Computed values

LAK on r2SCAN geometries gives an O atom (bonded to 1 Ga and 3 Zn at 1.84 to 2.20 Å) in amorphous phase of In-Ga-Zn-O with 1:3:6 cation stoichiometry (non-defective cell, melt-quench realization 2) (remark: such values missed their lab check; a learned potential made the glass) a quadrupole coupling C_Q of ¹⁷O of 3.16 MHz.

r2SCAN on r2SCAN+rVV10 geometries predicts that a surface O atom (bonded to H and 2 Al, and to Mo of the adsorbate; level with the adsorbate-free surface's top heavy atom) beside the adsorbed product of the step O-H* + O-MoF5* → (O)2MoF4* + HF (earlier: MoF6 binds at O-H and loses F as HF) on surface-hydroxylated (0001) α-Al$_{2}$O$_{3}$ (areal density of bridging OH = 15.3 nm⁻²) (at a coverage of 0.73/nm²) (remark: the product may have lower forms) has a Bader charge of O (ground state) of -1.43 e and a Bader charge of O (with the core hole, counting its charge) of -0.91 e.

ωB97M-V//r2SCAN+rVV10 predicts that a full inhibitor layer of acetylacetone (enol) (bound by Hacac + NH2* → C5H7O2* + NH3) on amorphous Si$_{3}$N$_{4}$ film surface with NH$_{2}$ and NH site densities of 4.3 and 4.3 nm⁻², respectively (surface cell area 1.16 nm², 3.4 molecules nm⁻²) (remark: r2SCAN+rVV10 missed its lab check on layers' densities and losses; one patch of a glass that a learned potential made; the slab has a lower form; this layer may not form) has a mean reaction energy per molecule of -0.49 eV and a reaction energy of putting back the most weakly held molecule of -0.37 eV.

HSE06 on r2SCAN geometries gives an O atom (bonded to 3 In and 1 Zn; 3.45 Å from the defect) at interstitial H (charge -1; as a hydroxyl; nearest metals Zn at 2.5 Å, Zn at 2.6 Å, In at 2.6 Å, In at 2.6 Å and In at 2.8 Å) in indium zinc oxide (amorphous, 2 In per 1 Zn) (remark: such values missed their lab check; a learned potential made the glass; it may ionize in a larger cell; metals trap two of the electrons, and in HSE06 such forms are almost never as stable as charge +1; includes a lasting rearrangement of the glass) a quadrupole coupling C_Q of ¹⁷O of 2.54 MHz.